Calculated properties

[RPBE//r2SCAN+rVV10] chlorine-covered silicon (001)-2×1 surface containing rebonded SB steps, reaction SiH2(g) + Cl* → SiH2Cl* (insertion in a surface bond) at a surface Si atom that is rebonded to a step, surface supercell of 4.73 nm² (remark: not checked against measurements; a higher saddle may lie on the way): forward reaction barrier from the adsorbed state = 1.10 eV
[HSE06-D3(BJ)//r2SCAN+rVV10] hydroxylated (101) surface of α-cristobalite SiO2, 4.9 OH nm⁻², all single silanols, reaction O-Hf(NEtMe)3* + AcOH → O-Hf(NEtMe)2(OAc)* + HNEtMe (co-reactant's ligand exchange; following O-H* + Hf(NEtMe)4 → O-Hf(NEtMe)3* + HNEtMe; the grafted Hf is bonded to one O and one OH of the surface), surface supercell of 1.63 nm² (remark: r2SCAN+rVV10 missed its lab check on barriers; a higher saddle may lie on the way; the saddle may be that of another motion): forward reaction barrier from the adsorbed state = 0.73 eV, E_TS − E(separated reactants) = -0.14 eV
[r2SCAN+rVV10] amorphous Si3N4 slab bearing 4.3 NH2 and 4.3 NH per square nanometer of surface, etch step (*N)2(*NH)Si(NH2) + HF(g) → (*N)2(*NH)SiF + NH3(g) (HF replacing NH2), initial d(Si-N) = 1.71, 1.71, 1.81, 1.85 Å at the reacting Si, 1.71 Å bond broken, cell area 1.16 nm² (remark: this method missed its lab check on barriers; its edge-sharing tetrahedra may be unusually reactive; one patch of a glass that a learned potential made; one site of one small amorphous model; other bonds change too; the surface is metastable, as it has a lower form): activation barrier (from an intermediate) = 0.97 eV, energy of the transition state with respect to the infinitely separated reactants = 0.11 eV, reverse barrier from an intermediate = 2.01 eV, overall reaction barrier, taken as the greatest climb from any state to a later one on the energy profile including desorption = 0.98 eV
[RPBE//r2SCAN+rVV10] bare monoclinic HfO2(001), etch step *HfCl + HCl(g) → *HfCl-Cl + H (on 1 O) (HCl splitting its H-Cl bond; once the site has reacted with 1 HCl), 1.06 nm² cell (remark: not checked against measurements; the surface is metastable, as it has a lower form): intrinsic barrier from the adsorbed state = 0.28 eV, E_TS − E_separated reactants = 0.46 eV, energy barrier for the back reaction = 0.62 eV, overall activation barrier (maximum energy increase from any state to a subsequent one) = 0.46 eV
[RPBE//r2SCAN+rVV10] Ge(100)-(2×1), with one H on each dimer atom, etch step (*Ge)2(*GeH)GeF + HF(g) + H2O(g) → (*Ge)2GeF2 + *GeH2 + H2O(g) (HF breaking the Ge-Ge dimer bond, with H2O as the proton's relay), 1.28 nm² cell (remark: r2SCAN+rVV10 missed its lab check on barriers): ΔE‡ relative to the adsorbed reactants = 1.53 eV, energy of the transition state with respect to the infinitely separated reactants = 1.13 eV, backward barrier from the surface-bound products = 1.29 eV
[r2SCAN+rVV10] MgF2(110) surface, ligand transfer F* + Hacac → acac* + HF, which hands acac to a top Mg atom (originally bonded to 5 F), cell area 1.58 nm² (remark: this method missed its lab check on barriers; a lower path may exist; no saddle was found; the product has a lower form): intrinsic barrier from the adsorbed state = 2.46 eV
[rev-vdW-DF2//r2SCAN+rVV10] bare W(110) slab, reaction C6H13S* → C6H13* + S* at a full inhibitor layer of hexanethiol (bound by HexSH → C6H13S* + ½ H2; 6.1 per nm²), supercell area of 1.48 nm² (remark: r2SCAN+rVV10 missed its lab check on layers' densities and losses; the reference surface relaxed to a lower form): E_a = 0.47 eV
[PBE0-D3(BJ) on r2SCAN+rVV10 geometries] hydrogenated amorphous silicon carbon nitride (SiCN:H) with 21 at.% H (model composition Si46N32C26H28), reaction Si-H + H2O → Si-OH + H2 of one molecule with one Si-H bond, at the bond giving the lowest saddle point located (remark: barely checked against measurements; the glass is a bond-switching model; this glass's gap and easiest reactions may be those of defects; probably about 0.2 eV too low, to judge by coupled cluster on molecules): transition-state energy above the molecule's lowest state beside the bond = 1.53 eV
[r2SCAN+rVV10] RuAl(110) surface carrying 1.0 Cl atoms per nm² on its terrace, etch step *AlCl2 + *Cl → AlCl3(g) (the Al is an adatom, and takes Cl from the terrace), cell area 1.00 nm² (remark: not checked against measurements; r2SCAN+rVV10's magnetism here may be an artefact): E_a = 0.21 eV, backward barrier from the adsorbed product state = 0.10 eV, effective barrier including desorption, defined as the largest rise from any state to a later state = 2.67 eV
[RPBE//r2SCAN+rVV10] clean (2×2)-reconstructed GaAs(111)B surface, reaction AsH3(g) → AsH2* + H* (dissociative adsorption) at two atoms of one trimer (bare As and bare As), surface supercell of 1.66 nm² (remark: r2SCAN+rVV10 missed its lab check on barriers): forward reaction barrier from the adsorbed state = 2.05 eV, E_TS − E(separated reactants) = 2.16 eV, activation energy for the back reaction = 1.81 eV, effective energy barrier (largest climb from any state to any later state on the path) = 2.16 eV
[RPBE//r2SCAN+rVV10] Si0.5Ge0.5(100)-(2×1) with one Cl per dimer atom, etch step (*Si)SiCl3 + *Ge-Cl → *Si-*Ge + SiCl4(g), where the two that stay were already bonded before the step (SiCl4 leaving, with a neighbour's Cl; once the site has reacted with 2 HCl), cell area 1.22 nm² (remark: r2SCAN+rVV10 missed its lab check on barriers; includes the strain of a crowded layer; one random arrangement of the alloy): E_a = 0.62 eV, backward barrier from the adsorbed product state = 1.46 eV
[optB88-vdW//r2SCAN+rVV10] amorphous Al2O3 with 7.2 OH per 100 Å² of surface, reaction O-H* + hexyne → O-(hexyne·H)* (hexyne = 3-hexyne), supercell area of 1.11 nm² (remark: r2SCAN+rVV10 missed its lab check on barriers; a lower path may exist; includes a surface proton's move; one patch of a glass that a learned potential made; the slab has a lower form): transition-state energy relative to the adsorbed state = 1.69 eV
[rev-vdW-DF2//r2SCAN+rVV10] otherwise clean Si(001)-2×1, with one Ga atom just under the site, reaction Cl* + H* → HCl(g) (recombinative desorption) at the two atoms of one dimer (Si-Cl and Si-H), 2.36 nm² cell (remark: r2SCAN+rVV10 missed its lab check on barriers; a lower path may exist; no saddle was found): E_a = 2.55 eV
[r2SCAN on r2SCAN+rVV10 geometries] borophosphosilicate glass with three B and two P to 14 Si (modelled as Si28B6P4O75), reaction Si-O + NH3 → Si-NH2 + H-O of one molecule with one Si-O bond, at one 1.61 Å bond picked as typical, with the attacked Si bonded to 4 O, and the leaving O to 2 Si at an angle of 150° to the bond (remark: barely checked against measurements; the glass is a bond-switching model; other bonds change too; probably about 0.2 eV too low, to judge by coupled cluster on molecules; includes the molecule's move from another atom, where it may react more easily): transition-state energy above the molecule's lowest state beside the bond = 2.22 eV
[r2SCAN+rVV10] a-Si4O5N2, reaction Si-N + NH3 → Si-NH2 + H-N of one molecule with one Si-N bond, one reaction site chosen for its low-lying saddle point, scissile bond 1.81 Å, target Si with a first shell of 2 O and 2 N, leaving N shared by 3 Si at 86° and 150° to the scissile bond (remark: barely checked against measurements; a learned potential made the glass; other bonds change too; probably about 0.2 eV too low, to judge by coupled cluster on molecules; includes the molecule's move from another atom, where it may react more easily): transition-state energy above the molecule's lowest state beside the bond = 1.11 eV
[optB88-vdW//r2SCAN+rVV10] clean TiN(100) surface, reaction MoCl5 → MoCl4* + Cl* at a full inhibitor layer of acetylacetone (enol) (bound by Hacac → C5H7O2* + ½ H2; 3.4 per nm²), supercell area of 1.78 nm² (remark: not checked against measurements; the adsorbed precursor is ionized, so this holds only at about one per cell): transition-state energy relative to the adsorbed state = 1.36 eV
[HSE06-D3(BJ)//r2SCAN+rVV10] monolayer MoS2, with one top S in 16 missing, etch step SOCl2(g) → Cl (on 3 Mo) + SOCl (near the surface, with no covalent bond to it) (SOCl2 breaking its S-Cl bond), in-plane cell area of 1.40 nm² (remark: not checked against measurements; the path was followed in a higher electronic state): ΔE‡ relative to the adsorbed reactants = 0.30 eV, energy of the transition state with respect to the infinitely separated reactants = -0.26 eV, energy barrier for the reverse reaction = 1.39 eV, overall reaction barrier, taken as the greatest climb from any state to one after it = 0.30 eV
[rev-vdW-DF2//r2SCAN+rVV10] clean Si0.25Ge0.75(001)-(2×1) surface, pseudomorphically strained to Si (−3.0% strain), reaction SiH4(g) → SiH3* + H* (dissociative adsorption) at the two atoms of one dimer (bare Si and bare Si), surface supercell of 2.36 nm² (remark: r2SCAN+rVV10 missed its lab check on barriers; one random arrangement of the alloy): forward reaction barrier from the adsorbed state = 0.38 eV, E_TS − E(separated reactants) = 0.09 eV, activation energy for the back reaction = 1.98 eV, effective energy barrier (largest climb from any state to any later state on the path) = 0.38 eV
[RPBE//r2SCAN+rVV10] clean InP(110), reaction CBr4(g) → CBr3* + Br* (dissociative adsorption; CBr3 goes to the P atom and Br to the In atom) at two top atoms that surface each other across a trough (bare In and bare P), 1.47 nm² cell (remark: r2SCAN+rVV10 missed its lab check on barriers; its electronic state is in doubt): forward reaction barrier from the adsorbed state = 0.95 eV, E_TS − E(separated reactants) = 1.04 eV, effective energy barrier (largest climb from any state to any later state on the path) = 1.04 eV
[optB88-vdW//r2SCAN+rVV10] bare Cu(111) slab, reaction BuSH → SBu* + H* (by S-H scission; BuSH = butanethiol), supercell area of 0.88 nm² (remark: r2SCAN+rVV10 missed its lab check on barriers): transition-state energy relative to the adsorbed state = 0.56 eV, energy of the transition state with respect to the separated reactants = -0.44 eV
[rev-vdW-DF2//r2SCAN+rVV10] bare Ru(0001) slab, reaction C2H5O* + H2 → EtOH + H* at a full inhibitor layer of ethanol (bound by EtOH → C2H5O* + ½ H2; 5.7 per nm²), supercell area of 1.57 nm² (remark: r2SCAN+rVV10 missed its lab check on layers' densities and losses; a barrierless path may exist; a higher saddle may lie on the way; includes a rearrangement of the surface; the adsorbed molecule has a nearly broken bond): transition-state energy relative to the adsorbed state = 0.22 eV
[HSE06-D3(BJ)//r2SCAN+rVV10] OH-covered Cu2O(100) (5.6 bridging OH per nm²), a model for native Cu oxide, reaction C6H11* + H2 → C6H12 + H* at a full inhibitor layer of 3-hexyne (bound by hexyne + H* → C6H11*; 2.8 per nm²), supercell area of 1.43 nm² (remark: r2SCAN+rVV10 missed its lab check on layers' densities and losses; a spin crossing wasn't calculated): transition-state energy relative to the adsorbed state = 2.52 eV, energy of the transition state with respect to the separated reactants = 2.47 eV
[rev-vdW-DF2//r2SCAN+rVV10] m-ZrO2(-111) hydroxylated with 4.5 bridging OH nm⁻², reaction O-H* + Si(nPr)(OMe)3 → O-Si(nPr)(OMe)2* + MeOH (Si(nPr)(OMe)3 = trimethoxy(propyl)silane), supercell area of 1.33 nm² (remark: r2SCAN+rVV10 missed its lab check on barriers; includes a rearrangement of the surface): transition-state energy relative to the adsorbed state = 0.42 eV
[RPBE//r2SCAN+rVV10] hydroxylated anatase TiO2(001), with 4.7 terminal OH per nm², etch step *Ti + *OH + HBr(g) → *Ti-Br + H2O(g) (HBr turning OH into H2O), 1.28 nm² cell (remark: not checked against measurements; a barrierless path may exist; a higher saddle may lie on the way; the saddle covers only a later part of the step): activation energy from the initial state = 0.60 eV, E_TS − E_separated reactants = 0.40 eV